| Compound | Space group | Case | Theory | Remark | Magnetic moment [μB/atom] | measured |
|---|---|---|---|---|---|---|
| MgMn2NbO6 | P1 | - | vdW-DF-cx | - | 0.10 | - |
| CmCl3 | P63/m | +2.4% shear strain between [11-20] and [1-100] | GGA-PBEsol | - | 1.75 | - |
| NbRu2CoAl2 | Pmma | - | HSE | - | 0.07 | - |
| AgFe2SbTe4 | Aem2 | +2.4% biaxial strain in the (001) plane | mBEEF | - | 0.05 | - |
| InMnGaCl6 | P312 | spins alternating (10-11) planes | r²SCAN | - | 0.00 | - |
| CoAg7 | I4/mmm | - | LDA | - | 0.00 | - |
| Li4CrFe3O8 | P2/m | -1.6% biaxial strain in the (001) plane | GGA-PBEsol | - | 0.37 | - |
| Co4AgRu5 | P4/mmm | +2% uniaxial strain along [100] | r²SCAN | doubtful | 0.95 | - |
| TiCo7 | P-6m2 | +0.75% biaxial strain in the (0001) plane | r²SCAN | doubtful | 1.21 | - |
| FeCo7 | Fm-3m | +1% biaxial strain in the (001) plane | GGA-PBEsol | - | 1.72 | - |
| Mn3Ge | P63/mmc | - | AM05 | - | 1.09 | Mn3Ge (D0_22, I4/mmm): saturation moment per atom 0.23 μB (298 K, composition Mn3.4Ge) |
| Co3Si2 | P4/mmm | - | r²SCAN | - | 0.65 | - |
| ordered WVS0.5Te3.5 | P3m1 | +1% biaxial strain in the (0001) plane | r²SCAN+rVV10 | - | 0.16 | - |
| PuCo3 | R-3m | - | GGA-PBEsol | doubtful | 0.42 | - |
| VTl2F4 | I4/mmm | -3% biaxial strain in the (110) plane | r²SCAN | - | 0.43 | - |
| MnGe2O5 | P-1 | on the lattice of HgGe2O5 | SCAN | - | 0.62 | - |